DFT results

Formula & Space group & Case & Theory & Remark & Result \\
\hline
zinc-blende gallium monophosphide & F-43m & O_i, q = -2, n_def = 1 × 10²⁰ cm⁻³, no scattering by free carriers & r2SCAN + T-matrix and Boltzmann transport & this method missed its lab check on dopants that give free carriers; the defect's scattering is probably a little low & mean phonon-defect scattering rate from the force-constant change alone (0.5 THz) 0.023 ns⁻¹; mean phonon-defect scattering rate from the force-constant change alone (1 THz) 0.40 ns⁻¹; mean phonon-defect scattering rate from the force-constant change alone (1.5 THz) 2.5 ns⁻¹; mean phonon-defect scattering rate from the force-constant change alone (2 THz) 14 ns⁻¹; mean phonon-defect scattering rate from the force-constant change alone (3 THz) 89 ns⁻¹ \\
zinc-blende InP & F-43m & interstitial Al, with the pure elements as reservoirs & rev-vdW-DF2 with HSE06 band edges & a lower state may be missing; not checked against measurements & formation energy with Fermi level in mid gap 1.76 eV; most stable charge with Fermi level in mid gap 2 e \\
hydroxylated wurtzite ZnO(0001), with 5.6 bridging OH per nm² & - & reaction O-ZnEt* + N2O → O-Zn(OEt)* + N2 (oxidant's insertion; following O-H* + ZnEt2 → O-ZnEt* + C2H6; the grafted Zn is bonded to one O and one OH of the surface), 1.08 nm² cell & transition-state theory on HSE06-D3(BJ)//r2SCAN+rVV10 & not checked against measurements; a structure isn't fully relaxed; the polar slab has an unscreened field & log10 of the rate constant of crossing the barrier in s⁻¹ (from the adsorbed state, 300 °C) -3.7; log10 of the rate constant of crossing the barrier in s⁻¹ (from the adsorbed state, 400 °C) -1.2 \\
one Mo atom on free-standing monolayer GaSe with one Se vacancy in the upper face & - & - & rev-vdW-DF2 on r2SCAN+rVV10 geometries & the same calculation in r2SCAN+rVV10 missed its lab check & binding energy (at its deepest site, against the free atom, positive if bound) 5.43 eV; energy relative to an adatom on the pristine sheet (at its deepest site) -4.56 eV \\
zinc-blende SiGe & F-43m & interstitial Si, an ordered alloy, charge +1, spin 1/2, about C1 symmetry, nucleus: Si with 3 Ge at 2.35 to 2.49 Å and 1 Si at 2.41 Å, with the most spin & DD-PBE0 on HSE06 geometries & this charge is never the stable one; sensitive to the k-mesh & net spin on the atom (in its Voronoi cell) 0.325 electrons \\
Σ11 (332)[1-10] symmetric tilt grain boundary in CsCl-type NiAl & - & - & DFT (PBEsol) & not checked against measurements & grain boundary energy 0.822 J/m² \\
BH2 adsorbed on Mo(110) & - & - & RPBE//rev-vdW-DF2 & the same calculation in rev-vdW-DF2 missed its lab check & formation energy (against BH3(g) and H2(g)) -2.05 eV \\
interstitial oxygen in amorphous Ga2O3 & - & site where the 0 charge state forms a peroxide anion, each O coordinated to two Ga, at 2.07 and 2.08 Å for one O and 1.92 and 1.96 Å for the other & HSE06 hybrid DFT & a learned potential made the glass; not checked against measurements, and a related check on crystals missed; a single hole may be bound too weakly; one site in one model & effective correlation energy U -0.76 eV \\
5-layer stack of WSe2 in AbA CaC AbA CaC AcA stacking & - & stacking notation starts at the bottom, capitals mark anions & optB86b-vdW & not checked against measurements & mean electrostatic potential at layer 2's atoms minus layer 1's (from the bottom) 57.2 mV; mean electrostatic potential at layer 3's atoms minus layer 2's (from the bottom) -47.6 mV; mean electrostatic potential at layer 4's atoms minus layer 3's (from the bottom) 48.1 mV; mean electrostatic potential at layer 5's atoms minus layer 4's (from the bottom) -8.2 mV \\
amorphous InGaZnO4 & - & O atom (bonded to 2 Ga and 1 Zn; 3.00 Å from the defect) at an O vacancy (charge +2; the missing O was bonded to 1 Ga and 2 Zn; nearest metals Zn at 1.9 Å, Ga at 2.1 Å, Zn at 2.6 Å, Zn at 2.8 Å and Zn at 3.3 Å) & r2SCAN meta-GGA & not checked against measurements; a learned potential made the glass; without the cell's charged background, about 0.2 eV higher per unit of positive charge; with the core hole its sign may differ & initial-state O 1s binding-energy shift (relative to its element's mean in the defect-free film) 0.67 eV; initial-state O 1s binding-energy shift (relative to the same atom without the defect) 0.30 eV \\
coherent rutile TiO2/ZrO2 multilayer with periodic (001) stacking & - & 2/2 cation-plane sequence, zero-stress I-4 structure, ideal rutile axis convention, a ≤ b & DFT-LDA & not checked against measurements & lattice constant a 4.683 Å; lattice constant b 4.683 Å; lattice constant c 3.078 Å; volume per formula unit 33.76 Å³ \\
diamond cubic elemental silicon & Fd-3m & Sc_i, global-minimum configuration found for each charge state & DD-r2SCAN & - & relaxation volume (charge +3, Fermi level at the valence band top) 18.0 Å³; relaxation volume (charge +3, Fermi level at the conduction band bottom) 9.9 Å³; slope of the formation energy with tensile biaxial strain in the (001) plane (charge +3, Fermi level at the valence band top) -141 meV/%; slope of the formation energy with tensile strain under uniaxial stress along [110] (charge +3, Fermi level at the valence band top) -66 meV/% \\
an adlayer of atomic Cl on Ni/Si-terminated NiSi(010) (axes b < a < c) & - & 1.16 nm² cell & optB88-vdW//rev-vdW-DF2 & not checked against measurements; at best metastable in rev-vdW-DF2 & mean formation energy per adsorbate (13.9 per nm², against Cl2(g)) -1.09 eV \\
the Σ13 (510)[001] symmetric tilt grain boundary in fcc Au & - & - & r2SCAN meta-GGA & - & shortest Au-Au distance 2.69 Å \\
gas-phase ion-pair formation e⁻ + Hf(OMe)3(SMe) → Hf(OMe)2(SMe)⁺ + OCH3⁻ + e⁻ & - & - & ωB97M-V//ωB97X-D3(BJ) & not checked against measurements & thermochemical threshold energy at 0 K 9.76 eV \\
gas-phase dissociation BH(OiPr)⁺ → BH + OiPr⁺ (rearranged) & - & - & ωB97M-V//ωB97X-D3(BJ) & not checked against measurements & dissociation energy at 0 K 4.79 eV \\
a-SiOCN (11 at.% H, Si40O40N18C10H14 supercell) & - & one Cl2 molecule, one cell's bottleneck, ring composition 11 Si, 1 C, 3 N, 7 O, center 2.12 Å from the nearest unperturbed host atom, shortest guest–host distance 2.46 Å (Cl–H) & r2SCAN+rVV10 & not checked against measurements; the glass is a bond-switching model; for the intact gas, which may also react with the glass & barrier to permeation (highest point of the easiest path through the glass, relative to the free gas) 0.28 eV; barrier to diffusion (highest point of the easiest path through the glass, relative to the lowest site) 0.94 eV; zero-point correction to the barrier to permeation 0.04 eV \\
polar dissociation of an isolated GaCl2(NH2) molecule to GaCl(NH2)⁺ and Cl⁻ by electron impact & - & - & ωB97M-V//ωB97X-D3(BJ) & not checked against measurements & thermochemical threshold energy at 0 K 8.18 eV \\
amorphous WO3 with 4.1 OH/nm² (model of the native oxide on W) & - & reaction O-[C5H13O2Si]* + Hf(NMe2)4 → O-Hf(NMe2)3* + [C5H13O2Si]NMe2 (Hf(NMe2)4 = tetrakis(dimethylamido)hafnium) at a full inhibitor layer of trimethoxy(propyl)silane (bound by Si(nPr)(OMe)3 + H* → SiC5H13O2* + CH4O; 2.0 per nm²), less one molecule per cell,, surface cell area 1.46 nm² & optB88-vdW//r2SCAN+rVV10 & not checked against measurements; one patch of a glass that a learned potential made & reaction energy (from the separated reactants to the adsorbed products) -0.74 eV \\
CaIn & Pm-3m & - & PBEsol + Boltzmann transport with electron-phonon scattering & the same calculation in r2SCAN missed its lab check on Hall coefficients for a constant mean free path; the lattice has imaginary phonons at 295 K in one or more functionals; the phonons aren't converged & ordinary weak-field Hall coefficient at 295 K (negative if electron-like) -1.89 ×10⁻¹⁰ m³/C; phonon-limited Hall mobility at 295 K 9.5 cm²/(V s) \\
the gas-phase reaction Al2H2(CH3)4 → 2 AlH(CH3)2 & - & - & optB88-vdW//PBE0-D3(BJ) & not checked against measurements & dissociation enthalpy at 298 K 138.8 kJ/mol \\
carbon & Fd-3m & Os_C, spin magnetic moments of 1 and 0 μB in charge states +1 and 0, respectively & DD-r2SCAN & - & transition level above valence band (+1/0) 0.54 eV; transition level below conduction band (+1/0) 5.05 eV \\
polar orthorhombic ZrO2 with Si substituting for 6.25% of the cations & - & in-plane lattice fixed to the polar phase's (001) plane at 0% biaxial strain, most stable orientation of this phase, one Zr30Si2O64 special quasirandom structure & r2SCAN meta-GGA & not checked against measurements & energy relative to the monoclinic film 23.3 meV per formula unit \\
oxidative attack by aqueous H2O2 on the Ge–H bond of the Ge model cluster GeH(GeH3)2-H & - & one-step oxidation, [etchant] = 1 M, 4 extra explicit H2O & ωB97M-V/C-PCM//B3LYP-D4 & this method missed its lab check; the change with temperature is unreliable; B3LYP-D4 and ωB97M-V disagree, so the saddle may be misplaced; probably too high, as this functional overestimates saddles with a long O-O bond; ωB97M-V's barriers for Ge and SiGe are far above those from measured etch rates & log10 of the Eyring rate per bond in s⁻¹ (80 °C, 1 mol/L of etchant) -12.9 \\